With DFT-LDA, we obtain for Li2PbS2Se (Cmc21) (remark: doubtful: it includes the strain energy of another functional's geometry) a formation energy per atom of -0.75 eV/atom.
With HSE, we obtain for the (010) surface of GeSiO4 (Cmmm) (6.1 Å film) a calculated bandgap of 4.63 eV.
Calculations on a sheet of Mo2SSe2Te with N12-SX (remark: doubtful) yield an E_vac − E_CBM of 3.69 eV.
With r²SCAN, we obtain for InGa4NAs4 (Cm) a volume of 20.9 Å3/atom.
With optB86b-vdW, we obtain for Mg3HfZr12 (P4/mmm) a DOS within ~0.4 eV of EF of 1.147 states/eV per atom.
With rSCAN, we obtain for substitutional Al on the Si site (AlSi) (site 1 of 2) in PtPdSi2 (P21/m) (-2% biaxial strain in the (100) plane (indexed on the ordered cell), 25% Al doping) a DOS within ~0.4 eV of EF of 0.208 states/eV per atom.
With DFT-LDA, we obtain for Se substituting for Te (site 1 of 2) in Y4SiGeTe2 (P2/m) (1 in 8) (remark: doubtful: it includes the strain energy of another functional's geometry) an energy of substitution of -0.65 eV.
With r2SCAN+D4, we obtain for the (010) surface of Sr5Ca2 (C2/m) (slab thickness = 8.7 Å) a DOS within ~0.2 eV of EF of 1.210 states/eV per atom.